Formula; Symmetry; System; Functional; Remark; Result; lab value
TiIr5; Cmmm; -; PBEsol; -; electronic DOS in a window of about ±0.4 eV centered on the Fermi energy 0.806 states/eV per atom; -
Ta2V3W; R-3m; neutral Ta vacancy, 24-atom cell; LDA+U; -; electronic DOS in a window of about ±0.4 eV centered on the Fermi energy 1.018 states/eV per atom; -
Hf2Sn3Se10; C2/m; 2D sheet, 1 ML; HSE03; doubtful; calculated minimum vertical band gap 0.977 eV; -
Nb2Mo; I4/mmm; -; PBEsol; -; "electronic DOS in a window of about ±0.2 eV centered on the Fermi energy 0.878 states/eV per atom; ⟨vF⟩ 5.536 10⁵ m/s"; -
YPdBi2; P4/nmm; (100) surface, 6.9 Å film; r2SCAN; -; γ_surf 0.78 J/m^2; -
ordered In0.125Ga0.25Al0.625N; Pmm2; V_Al^{0} (site 3 of 4), periodic cell with 32 atoms; AM05; doubtful; "cell spin magnetic moment 0.440 Bohr magnetons; largest atomic spin magnetic moment 0.047 Bohr magnetons"; -
beta-silver gallate(0 1 0) surface; -; 14.2 Å slab; PBEsol+D3(BJ); -; calculated Eg 0.40 eV; bulk AgGaO2 (β, Pna21): band gap = 2.1 eV
CrFe2Ni9; P4/mmm; -; PBEsol; -; "electronic DOS in a window of about ±0.4 eV centered on the Fermi energy 1.023 states/eV per atom; electron spin polarization in an energy window around EF -11.93 %; largest atomic spin magnetic moment 2.942 Bohr magnetons"; -
SrPtZn; P-6m2; Ni_Zn, 1 out of 8; GAM; doubtful; substitutional energy 0.73 eV; -
indium orthotantalate (InTaO4); C2/m; (0 0 1) slab, 6.6 Å slab; HSEsol; -; calculated Eg 3.58 eV; -
LiH3Se2O6; Pc; -; r2SCAN0; -; "calculated max. energy gap near EF 7.022 eV; calculated E_LUMO − E_HOMO 7.022 eV"; optical gap = 4.9 eV (single crystal, 293 K, optical absorption edge)
RbAg2AuSe2; C2/m; -; vdW-DF; doubtful: it relaxed to a cell whose proportions differ from the given one's by over 8%; B0 19 GPa; -
Sc2NiAs(0 1 0) surface; Amm2; 9.1 Å slab; BEEF-vdW; -; work function Φ 4.01 eV; -
Tl2Cu2GeTe4; Fmm2; V_Te^{0} (site 2 of 2), 36-atom cell, chemical potentials of the pure elements; HSE06; doubtful: it includes the strain energy of another functional's geometry; defect formation energy 1.42 eV; -
Fe2Pt3Ni(1 1 0) surface; P4/mmm; 7.6 Å slab; PBEsol; -; "electronic DOS in a window of about ±0.2 eV centered on the Fermi energy 1.236 states/eV per atom; electron spin polarization in an energy window around EF -49.30 %; largest atomic spin magnetic moment 3.137 Bohr magnetons"; -
potassium tin tribromide (KSnBr3); Cmcm; (1 0 0) slab, 4.3 Å slab; HISS; doubtful: it includes the strain energy of another functional's geometry; γ_surf 0.09 J/m^2; -